Simulation summary

Formula  Symmetry  System  Method  N_v*K* for 10¹⁹ electrons/cm³ at T = 300 K  Peak σS² along the most favorable axis relative to σS² along the least favorable axis at equal n-type doping (300 K)  Complexity factor at 300 K under 10¹⁹ cm⁻³ hole doping  Ratio of the maximum p-type power factor along the best axis to the worst-axis power factor at the same carrier concentration and 300 K
Ag2SnSe3  Cc  temperature: 300, doping: 19  r²SCAN  0.9  1.4  3.1  2.1